{"compound": "CdIn2HfO6", "space_group": "P-6m2, hexagonal", "method": "r2SCAN+D3(BJ)", "density of states within about 0.2 eV of the Fermi level [states/eV per atom]": 0.103}
{"compound": "ordered HfSi0.5Ge0.5", "space_group": "Pmmm, orthorhombic", "method": "LDA+SOC", "density of states within about 0.2 eV of the Fermi level [states/eV per atom]": 0.448}
{"compound": "Zn3Ge2", "space_group": "P4/mbm, tetragonal", "system": "at a pressure of 4 GPa", "method": "DFT-PBE", "density of states within about 0.2 eV of the Fermi level [states/eV per atom]": 0.368}
{"compound": "MoZrN2", "space_group": "Pnnm", "system": "on the lattice of MoRuN2", "method": "DFT-PBEsol", "density of states within about 0.2 eV of the Fermi level [states/eV per atom]": 0.378}
{"compound": "TiTaSi4", "space_group": "F222, orthorhombic", "system": "+2% (010) biaxial strain, out-of-plane dimension fixed", "method": "DFT-PBEsol", "density of states within about 0.2 eV of the Fermi level [states/eV per atom]": 0.278, "energy relative to the unstrained cell [meV/atom]": 16.68, "mean in-plane stress, positive in tension [GPa]": 9.270}
{"compound": "H4FePtO4", "space_group": "P2/m", "system": "on the lattice of H4FeNiO4", "method": "r2SCAN+rVV10", "density of states within about 0.2 eV of the Fermi level [states/eV per atom]": 0.197, "spin polarisation near the Fermi level [%]": -3.42, "largest spin moment on one atom [μB]": 3.466}
{"compound": "NbWS2Se2", "space_group": "P-6m2, hexagonal", "system": "-1.5% [11-20] uniaxial strain", "method": "PBE+D3(BJ)", "density of states within about 0.2 eV of the Fermi level [states/eV per atom]": 0.494, "energy relative to the unstrained cell [meV/atom]": 2.427, "uniaxial stress, positive in tension [GPa]": -2.504}
{"compound": "NbRuO4", "space_group": "Cmmm", "system": "-1% biaxial strain in the (010) plane", "method": "DFT (r2SCAN)", "remark": "doubtful: the average over energy may be far from the value at the Fermi level itself, and can even change the other way", "density of states within about 0.2 eV of the Fermi level [states/eV per atom]": 0.588}
{"compound": "CdSnSeTe", "space_group": "P3m1, trigonal", "system": "using the CdZnSeTe cell parameters", "method": "DFT (r2SCAN)", "density of states within about 0.2 eV of the Fermi level [states/eV per atom]": 0.182, "mean Fermi velocity [10⁵ m/s]": 5.177}
{"compound": "Ti2MoN3", "space_group": "P-3m1, trigonal", "system": "at a pressure of 5 GPa", "method": "DFT-PBEsol", "density of states within about 0.2 eV of the Fermi level [states/eV per atom]": 0.492}
{"compound": "Ni2NCl", "space_group": "P-4m2, tetragonal", "method": "DFT-PBEsol", "density of states within about 0.2 eV of the Fermi level [states/eV per atom]": 0.548, "mean Fermi velocity [10⁵ m/s]": 1.452}
{"compound": "WRe", "space_group": "Cmmm, orthorhombic", "system": "+2% isotropic strain within the (100) plane", "method": "DFT (r2SCAN)", "density of states within about 0.2 eV of the Fermi level [states/eV per atom]": 0.787, "mean Fermi velocity [10⁵ m/s]": 7.025, "energy relative to the unstrained cell [meV/atom]": 17.57, "mean in-plane stress, positive in tension [GPa]": 8.961}
{"compound": "BiPb2SbO6", "space_group": "P4/mmm, tetragonal", "system": "at a pressure of 4 GPa", "method": "DFT-PBE", "density of states within about 0.2 eV of the Fermi level [states/eV per atom]": 0.109}
{"compound": "PdPt2", "space_group": "P63/mmc", "method": "DFT-PBEsol", "density of states within about 0.2 eV of the Fermi level [states/eV per atom]": 1.781}
{"compound": "SnWTe4", "space_group": "P-6m2, hexagonal", "method": "DFT (r2SCAN)", "density of states within about 0.2 eV of the Fermi level [states/eV per atom]": 0.345}
{"compound": "EuAg5", "space_group": "P6/mmm", "system": "-0.5% biaxial strain in the (0001) plane", "method": "DFT-PBE", "remark": "doubtful", "density of states within about 0.2 eV of the Fermi level [states/eV per atom]": 0.878, "spin polarisation near the Fermi level [%]": 55.92}
{"compound": "BaTi2SnS6", "space_group": "P4/mmm, tetragonal", "method": "DFT-PBEsol", "density of states within about 0.2 eV of the Fermi level [states/eV per atom]": 0.280}
{"compound": "Sr2CoMnO5", "space_group": "P4/mmm", "system": "+2.4% uniaxial strain along [001], other dimensions held", "method": "DFT-PBE", "density of states within about 0.2 eV of the Fermi level [states/eV per atom]": 0.665, "spin polarisation near the Fermi level [%]": -77.44, "largest spin moment on one atom [μB]": 3.004, "energy relative to the unstrained cell [meV/atom]": 4.693, "uniaxial stress, positive in tension [GPa]": 5.004}
{"compound": "antiperovskite La3InN", "space_group": "Pm-3m, cubic", "system": "-3% isotropic strain within the (001) plane", "method": "optB88-vdW", "density of states within about 0.2 eV of the Fermi level [states/eV per atom]": 0.481, "energy relative to the unstrained cell [meV/atom]": 24.54, "mean in-plane stress, positive in tension [GPa]": -5.069}
{"compound": "Re3B", "space_group": "Cmcm, orthorhombic", "system": "uniaxial [100] strain of -1.5%, laterally clamped", "method": "BLYP", "density of states within about 0.2 eV of the Fermi level [states/eV per atom]": 0.531}
{"compound": "Ti2TaVSi4", "space_group": "Pmmm, orthorhombic", "system": "uniaxial [010] strain of +1.5%, laterally clamped", "method": "LDA+SOC", "density of states within about 0.2 eV of the Fermi level [states/eV per atom]": 0.546}
{"compound": "V2SSe2", "space_group": "P-3m1", "method": "rSCAN", "density of states within about 0.2 eV of the Fermi level [states/eV per atom]": 0.703, "spin polarisation near the Fermi level [%]": 100, "largest spin moment on one atom [μB]": 2.007}
{"compound": "Sn2Ge3", "space_group": "Cm", "system": "+0.75% biaxial strain in the (001) plane", "method": "DFT (r2SCAN)", "density of states within about 0.2 eV of the Fermi level [states/eV per atom]": 0.024, "energy relative to the unstrained cell [meV/atom]": 0.918, "mean in-plane stress, positive in tension [GPa]": 0.833}
{"compound": "ordered W0.25Mo0.75N", "space_group": "C2/m, monoclinic", "system": "+4.5% shear, axes [100] and [010]", "method": "DFT (r2SCAN)", "density of states within about 0.2 eV of the Fermi level [states/eV per atom]": 0.421, "energy relative to the unstrained cell [meV/atom]": 17.22, "shear stress [GPa]": 12.13}